Computed values

Ta₅Mo (P3̄m1) by PBEsol+DMFT -> maximum long-time d-shell magnetic moment in the paramagnetic phase 0.116 μB, largest instantaneous d-electron local moment 1.734 μB, quasiparticle mass renormalisation 1.012
Zr₂MoAu (P4/mmm), +1.5% [100]/[001] shear strain by PBEsol+DMFT -> maximum long-time d-shell magnetic moment in the paramagnetic phase 0.097 μB, largest instantaneous d-electron local moment 1.704 μB, quasiparticle mass renormalisation 1.038
PtRhIn2 (P4/mmm) by PBEsol+DMFT -> maximum long-time d-shell magnetic moment in the paramagnetic phase 0.070 μB, largest instantaneous d-electron local moment 1.138 μB, quasiparticle mass renormalisation 1.067
vanadium monoxide (P4/nmm) by PBEsol+DMFT -> maximum long-time d-shell magnetic moment in the paramagnetic phase 0.566 μB, largest instantaneous d-electron local moment 1.810 μB, quasiparticle mass renormalisation 1.894
VSTe (R-3m) by PBEsol+DMFT -> maximum long-time d-shell magnetic moment in the paramagnetic phase 1.036 μB, largest instantaneous d-electron local moment 2.082 μB, quasiparticle mass renormalisation 2.050
TiSnS₄ (P3m1), biaxially strained by -1% in the (0001) plane by PBEsol+DMFT -> maximum long-time d-shell magnetic moment in the paramagnetic phase 0.000 μB, largest instantaneous d-electron local moment 1.426 μB
NbRu₃B (Pm3̄m) by PBEsol+DMFT -> maximum long-time d-shell magnetic moment in the paramagnetic phase 0.054 μB, largest instantaneous d-electron local moment 1.706 μB, quasiparticle mass renormalisation 1.178
YTiCu (P4/nmm), fixed YScCu cell by PBEsol+DMFT -> maximum long-time d-shell magnetic moment in the paramagnetic phase 0.395 μB, largest instantaneous d-electron local moment 1.734 μB, quasiparticle mass renormalisation 1.315
ZrV2O4 (Imma) by PBEsol+DMFT -> maximum long-time d-shell magnetic moment in the paramagnetic phase 2.823 μB, largest instantaneous d-electron local moment 2.928 μB
La₂CaNi₂ (Cmmm) by PBEsol+DMFT -> maximum long-time d-shell magnetic moment in the paramagnetic phase 0.032 μB, largest instantaneous d-electron local moment 1.000 μB, quasiparticle mass renormalisation 1.081
Co₂IrAl₃ (P4/mmm) by PBEsol+DMFT -> maximum long-time d-shell magnetic moment in the paramagnetic phase 0.198 μB, largest instantaneous d-electron local moment 1.334 μB, quasiparticle mass renormalisation 1.453
MnRh₂Ga (Fm3̄m) by PBEsol+DMFT -> maximum long-time d-shell magnetic moment in the paramagnetic phase 3.896 μB, largest instantaneous d-electron local moment 4.014 μB
Cs₂MoOBr₅ (I4mm), biaxially strained by +1.5% in the (001) plane by PBEsol+DMFT -> maximum long-time d-shell magnetic moment in the paramagnetic phase 0.938 μB, largest instantaneous d-electron local moment 1.763 μB
MnCo₃Se₄ (P4̄3m) by PBEsol+DMFT -> maximum long-time d-shell magnetic moment in the paramagnetic phase 4.504 μB, largest instantaneous d-electron local moment 4.552 μB
VCr₂Rh₉ (P3̄m1) by PBEsol+DMFT -> maximum long-time d-shell magnetic moment in the paramagnetic phase 1.947 μB, largest instantaneous d-electron local moment 2.809 μB, quasiparticle mass renormalisation 2.497
VN₂S₆ (R3), (0001)-plane biaxial strain: +2.25%, cell clamped out of plane by PBEsol+DMFT -> maximum long-time d-shell magnetic moment in the paramagnetic phase 0.145 μB, largest instantaneous d-electron local moment 1.779 μB, quasiparticle mass renormalisation 1.061
molybdenum monoarsenide (P6̄m2), -3% strain along [0001], no Poisson relaxation by PBEsol+DMFT -> maximum long-time d-shell magnetic moment in the paramagnetic phase 0.073 μB, largest instantaneous d-electron local moment 1.737 μB, quasiparticle mass renormalisation 1.109
Cu7Co (Fm-3m) by PBEsol+DMFT (remark: not the ground state) -> maximum long-time d-shell magnetic moment in the paramagnetic phase 1.240 μB, largest instantaneous d-electron local moment 1.686 μB, quasiparticle mass renormalisation 3.446
cubic trivanadium silicide by PBEsol+DMFT -> maximum long-time d-shell magnetic moment in the paramagnetic phase 0.271 μB, largest instantaneous d-electron local moment 1.872 μB, quasiparticle mass renormalisation 1.296
Mg₂YCo₂ (I4/mmm) by PBEsol+DMFT -> maximum long-time d-shell magnetic moment in the paramagnetic phase 0.679 μB, largest instantaneous d-electron local moment 1.469 μB, quasiparticle mass renormalisation 2.489
LiNbOsSn (F4̄3m) by PBEsol+DMFT -> maximum long-time d-shell magnetic moment in the paramagnetic phase 0.000 μB, largest instantaneous d-electron local moment 1.695 μB
Lu2Pd2Si (Immm) by PBEsol+DMFT -> maximum long-time d-shell magnetic moment in the paramagnetic phase 0.021 μB, largest instantaneous d-electron local moment 0.768 μB, quasiparticle mass renormalisation 1.007
CaNi₂Ga (R3̄m) by PBEsol+DMFT -> maximum long-time d-shell magnetic moment in the paramagnetic phase 0.065 μB, largest instantaneous d-electron local moment 0.948 μB, quasiparticle mass renormalisation 1.259
MoPt (P4/mmm) by PBEsol+DMFT -> maximum long-time d-shell magnetic moment in the paramagnetic phase 0.153 μB, largest instantaneous d-electron local moment 1.771 μB, quasiparticle mass renormalisation 1.116
Sc2TiGaC (P4/mmm) by PBEsol+DMFT -> maximum long-time d-shell magnetic moment in the paramagnetic phase 0.192 μB, largest instantaneous d-electron local moment 1.586 μB, quasiparticle mass renormalisation 1.139
VRuAs (F4̄3m) by PBEsol+DMFT -> maximum long-time d-shell magnetic moment in the paramagnetic phase 0.072 μB, largest instantaneous d-electron local moment 1.780 μB
Sr2Ru2NiIrAs4 (C222), -1.2% biaxial strain in the (010) plane by PBEsol+DMFT -> maximum long-time d-shell magnetic moment in the paramagnetic phase 0.100 μB, largest instantaneous d-electron local moment 1.468 μB, quasiparticle mass renormalisation 1.127
HfZrV₂Ge₂ (P4mm) by PBEsol+DMFT -> maximum long-time d-shell magnetic moment in the paramagnetic phase 0.168 μB, largest instantaneous d-electron local moment 1.860 μB, quasiparticle mass renormalisation 1.220
L12 Co₃Al by PBEsol+DMFT -> maximum long-time d-shell magnetic moment in the paramagnetic phase 0.714 μB, largest instantaneous d-electron local moment 1.551 μB, quasiparticle mass renormalisation 2.305
Cr₂Mn (Cmcm) by PBEsol+DMFT -> maximum long-time d-shell magnetic moment in the paramagnetic phase 0.424 μB, largest instantaneous d-electron local moment 2.011 μB, quasiparticle mass renormalisation 1.389
CoMn₃Ni₄ (P4/mmm), +2.4% strain along [110], no Poisson relaxation by PBEsol+DMFT (remark: not the ground state) -> maximum long-time d-shell magnetic moment in the paramagnetic phase 2.594 μB, largest instantaneous d-electron local moment 3.040 μB
RuGaGe (F-43m) by PBEsol+DMFT -> maximum long-time d-shell magnetic moment in the paramagnetic phase 0.071 μB, largest instantaneous d-electron local moment 1.423 μB, quasiparticle mass renormalisation 1.098